{"formula": "amorphous In-Ga-Zn oxide (In:Ga:Zn = 1:3:2)", "case": "Ga atom (bonded to 4 O; 2.85 Å from the defect) at an O vacancy (charge +2; the missing O was bonded to 3 Ga; nearest metals Ga at 2.3 Å, Ga at 2.6 Å, Ga at 2.8 Å, Ga at 2.8 Å and Zn at 2.9 Å)", "xc": "HSE06 on r2SCAN geometries", "remark": "such values missed their lab check; a learned potential made the glass", "quadrupole interaction constant C_Q of the ⁷¹Ga nucleus [MHz]": -18.7}
{"formula": "gaseous Mo(EtCp)2H", "case": "name: bis(ethylcyclopentadienyl)hydridomolybdenum", "xc": "ωB97M-V without VV10//ωB97X-D3(BJ)", "remark": "not checked against measurements", "mean electronic polarisability at zero frequency [Å3]": 28.1}
{"formula": "zincblende GeSi", "case": "substitutional Ir impurity at the Ge site (IrGe)", "xc": "DD-RSH-CAM", "remark": "spin-orbit coupling matters here, and is left out; less sure for a partly filled d or f shell; not converged with the cell's size", "(+1/0) charge transition level above the VBM [eV]": 0.31, "(+1/0) charge transition level below the CBM [eV]": 0.70, "(0/-1) charge transition level above the VBM [eV]": 0.69, "(0/-1) charge transition level below the CBM [eV]": 0.32}
{"formula": "reaction Mo(PhEt)2(g) + 32 N2O(g) → Mo(s) + 16 CO2(g) + 10 H2(g) + 32 N2(g)", "case": "PhEt: ethylbenzene", "xc": "RPBE//rev-vdW-DF2", "remark": "this method missed its lab check, putting depositions too far uphill", "ΔEel for the reaction [eV]": -74.68, "Gibbs free energy of reaction at 200 °C and 1 bar partial pressure of each gas [eV]": -94.69, "Gibbs free energy of reaction at 300 °C and 1 bar partial pressure of each gas [eV]": -98.19, "Gibbs free energy of reaction at 400 °C and 1 bar partial pressure of each gas [eV]": -101.78}
{"formula": "dimerized Si(100)-(2×1) surface saturated with one H atom per dimer atom", "case": "reaction Si-H* + BuPO3H2 → Si-O2P(OH)Bu* + H2 (BuPO3H2 = butylphosphonic acid), 1.18 nm² supercell, gas pressure 10 Pa", "xc": "transition-state theory on optB88-vdW//r2SCAN+rVV10", "remark": "r2SCAN+rVV10 missed its lab check on sticking probabilities", "Arrhenius activation energy of the surface reaction starting from the adsorbed state at 250 °C [eV]": 0.74, "log10 of the rate constant from the adsorbed state in s⁻¹ at 250 °C": 4.5, "base-10 logarithm of the reverse rate coefficient in s⁻¹ at 250 °C": -3.1, "decadic logarithm of the reaction probability per incident molecule at 250 °C": -7.0}
{"formula": "zincblende gallium antimonide", "sg": "F-43m", "case": "Si in an interstitial position (Si_i), μi = μi(pure element) for every species", "xc": "r2SCAN+rVV10 with HSE06 band edges", "remark": "an unsure finite-size correction; a lower state may be missing; not checked against measurements", "formation energy for EF in the middle of the band gap [eV]": 3.40, "most stable charge state with the Fermi level at midgap [e]": 2}
{"formula": "reduced-density amorphous InGaZnO4 (ρ = 4.75 g cm⁻³)", "case": "In atom (neighbours O at 2.07, 2.07, 2.10, 2.13 and 2.30 Å; nearest metal Zn at 2.82 Å; 2.6 Å from the defect) at an O vacancy holding one H (charge 0; as H on metal; the missing O was bonded to 2 In, 1 Ga and 1 Zn; nearest metals Zn at 2.0 Å, Ga at 2.2 Å, In at 2.6 Å, In at 2.9 Å and Ga at 3.2 Å)", "xc": "HSE06 on r2SCAN geometries", "remark": "a learned potential made the glass; this form is never the stable one in HSE06", "integrated s spin density within the atom's PAW sphere [electrons]": 0.011, "on-site p spin magnetisation within the PAW radius [electrons]": 0.006, "d-projected spin population within the atomic PAW sphere [electrons]": 0.000}
{"formula": "an O vacancy in amorphous Ga2O3", "case": "180-atom sample no. 7, Fermi level at the conduction band minimum, against ½O2", "xc": "HISS", "remark": "a learned potential made the glass; not checked against measurements; corrected for the glass's own relaxation", "formation energy at the most stable site in charge state 0 [eV]": 2.95}
{"formula": "tungsten", "sg": "Im-3m", "case": "suspended (100)-oriented film, 1.11 nm in thickness,, thickness of 7 atomic planes", "xc": "PBEsol on rescaled r2SCAN geometries", "remark": "the relaxation wasn't fully converged; functionals differ widely on its moments", "density of states at the Fermi level [states/(eV atom)]": 0.954}
{"formula": "gas-phase dissociative electron attachment e⁻ + SnMe3(Me-amd) → SnMe3⁻ + Me-amd", "case": "Me-amd: N,N'-dimethylacetamidinato", "xc": "ωB97M-V//ωB97X-D3(BJ)", "remark": "not checked against measurements", "thermochemical threshold at 0 K [eV]": 1.58}
{"formula": "hydroxylated anatase TiO2(001), with 4.7 terminal OH per nm², after replacing 0.8 OH per nm² by Br", "case": "reaction OH(surface) + 1/2 Br2(g) → Br(surface) + 1/2 O2(g) + 1/2 H2(g), 1.28 nm² cell", "xc": "HSE06//r2SCAN+rVV10", "remark": "not checked against measurements; a rebuilt layer, which a real surface needn't reach", "mean differential reaction energy over the range from zero to this coverage [eV]": 2.00}
{"formula": "CH3NCH2(ads) → CH3NCH(ads) + H(ads) on Si-terminated NiSi2(111)", "xc": "optB88-vdW//rev-vdW-DF2", "remark": "not checked against measurements", "reaction energy with each species adsorbed separately [eV]": 0.35}
{"formula": "CaMg2", "sg": "P63/mmc", "case": "DFT-r2SCAN optimised crystal structure", "xc": "HSE06", "Sharvin conductance per unit area through the (0001) plane [×10¹⁵ S/m²]": 0.430, "Sharvin conductance per unit area through the (10-10) plane [×10¹⁵ S/m²]": 0.420, "Sharvin conductance per unit area through the (11-20) plane [×10¹⁵ S/m²]": 0.439, "Sharvin conductance per unit area through the (10-11) plane [×10¹⁵ S/m²]": 0.442}
{"formula": "a-In-Zn-O (cation ratio In:Zn = 1:3)", "case": "O atom (bonded to 1 In and 3 Zn; 3.15 Å from the defect) at an O vacancy holding one H (charge +1; as H on metal; the missing O was bonded to 1 In and 3 Zn; nearest metals Zn at 1.9 Å, Zn at 1.9 Å, Zn at 2.5 Å, In at 2.7 Å and In at 3.3 Å)", "xc": "r2SCAN", "remark": "not checked against measurements; a learned potential made the glass; the structure isn't a minimum in HSE06; without the cell's charged background, about 0.2 eV higher per unit of positive charge; with the core hole its sign may differ", "initial-state contribution to the O 1s binding energy shift from the average over O atoms in the defect-free film [eV]": 0.14, "initial-state O 1s core-level binding energy shift relative to the same atom in the defect-free structure [eV]": 0.28}
{"formula": "AlH(CH3)2Cl(ads) → AlH(CH3)2(ads) + Cl(ads) on Al-terminated Al3Ti(110)", "xc": "harmonic transition-state theory on RPBE//rev-vdW-DF2", "200 °C forward rate constant, log10(k/s⁻¹)": 10.8, "300 °C forward rate constant, log10(k/s⁻¹)": 11.2, "400 °C forward rate constant, log10(k/s⁻¹)": 11.4, "log10 of the site-normalized backward rate constant in s⁻¹ at unit coverages, 300 °C": 10.3}
{"formula": "gas-phase dissociative ionization e⁻ + SiMeF3 → SiMeF2 + F⁺ + 2 e⁻", "xc": "PBE0-D3(BJ)//ωB97X-D3(BJ)", "remark": "not checked against measurements", "thermochemical threshold at 0 K [eV]": 24.21}